Calculations on rhombohedral potassium trichlorostannate (R3c, no. 161) with r²SCAN+rVV10 yield an average Bader volume per K atom of 22.7 Å3, an average Bader volume per Sn atom of 26.2 Å3 and an average Bader volume per Cl atom of 34.2 Å3.
Calculations on orthorhombic La3FeC3 (Cmcm, no. 63) with DFT (r2SCAN) yield an average Bader volume per La atom of 21.9 Å3, an average Bader volume per Fe atom of 14.3 Å3 and an average Bader volume per C atom of 16.8 Å3.
Calculations on monoclinic Ca3MgNi2 (C2/m, no. 12) with r²SCAN+rVV10 yield an average Bader volume per Ca atom of 23.7 Å3, an average Bader volume per Mg atom of 17.4 Å3 and an average Bader volume per Ni atom of 35.7 Å3.
Calculations on tetragonal TiTaFe2Ir2Al2 (P-4m2, no. 115) with DFT (r2SCAN) yield an average Bader volume per Ti atom of 8.9 Å3, an average Bader volume per Ta atom of 12.5 Å3, an average Bader volume per Fe atom of 13.9 Å3, an average Bader volume per Ir atom of 24.9 Å3 and an average Bader volume per Al atom of 5.6 Å3.
With DFT (r2SCAN), we obtain for Ta4VW5 (P4/mmm) an average Bader volume per Ta atom of 14.6 Å3, an average Bader volume per V atom of 10.6 Å3 and an average Bader volume per W atom of 18.9 Å3.
With r²SCAN+rVV10, we obtain for Cs3K3Te2Se4 (P-62m) an average Bader volume per Cs atom of 41.0 Å3, an average Bader volume per K atom of 24.0 Å3, an average Bader volume per Te atom of 55.8 Å3 and an average Bader volume per Se atom of 43.2 Å3.
With DFT (r2SCAN), we obtain for orthorhombic LaFe2C3 (Cmcm, no. 63) an average Bader volume per La atom of 20.8 Å3, an average Bader volume per Fe atom of 10.1 Å3 and an average Bader volume per C atom of 11.8 Å3.
Calculations on rhombohedral CoGeTe3 (R-3, no. 148) with r²SCAN+rVV10 yield an average Bader volume per Co atom of 12.4 Å3, an average Bader volume per Ge atom of 20.3 Å3 and an average Bader volume per Te atom of 31.9 Å3.
Calculations on tetragonal AgBS2O8 (P4/ncc, no. 130) with DFT (r2SCAN) yield an average Bader volume per Ag atom of 19.1 Å3, an average Bader volume per B atom of 1.1 Å3, an average Bader volume per S atom of 3.6 Å3 and an average Bader volume per O atom of 13.8 Å3.
Calculations on Rb3Tl2AgCl6 (C2/m) with r²SCAN+rVV10 yield an average Bader volume per Rb atom of 28.1 Å3, an average Bader volume per Tl atom of 32.1 Å3, an average Bader volume per Ag atom of 21.7 Å3 and an average Bader volume per Cl atom of 33.6 Å3.
Calculations on monoclinic Pt8Al2Si (C2/m, no. 12) with DFT (r2SCAN) yield an average Bader volume per Pt atom of 18.8 Å3, an average Bader volume per Al atom of 4.6 Å3 and an average Bader volume per Si atom of 6.8 Å3.
With DFT (r2SCAN), we obtain for Ca3EuPt2Si6 (P6/mmm) an average Bader volume per Ca atom of 13.5 Å3, an average Bader volume per Eu atom of 19.3 Å3, an average Bader volume per Pt atom of 30.2 Å3 and an average Bader volume per Si atom of 21.3 Å3.
Calculations on monoclinic Li4Yb3Ge2N6 (C2/m, no. 12) with DFT (r2SCAN) yield an average Bader volume per Li atom of 3.0 Å3, an average Bader volume per Yb atom of 15.5 Å3, an average Bader volume per Ge atom of 9.4 Å3 and an average Bader volume per N atom of 16.7 Å3.
Calculations on orthorhombic MgMnP (Pnma, no. 62) with DFT (r2SCAN) yield an average Bader volume per Mg atom of 5.8 Å3, an average Bader volume per Mn atom of 13.8 Å3 and an average Bader volume per P atom of 26.3 Å3.
With DFT (r2SCAN), we obtain for ScMgRhAu (F-43m) an average Bader volume per Sc atom of 10.2 Å3, an average Bader volume per Mg atom of 5.5 Å3, an average Bader volume per Rh atom of 24.9 Å3 and an average Bader volume per Au atom of 27.2 Å3.
Calculations on orthorhombic MnGaAl3 (Imma, no. 74) with DFT (r2SCAN) yield an average Bader volume per Mn atom of 18.9 Å3, an average Bader volume per Ga atom of 19.5 Å3 and an average Bader volume per Al atom of 12.7 Å3.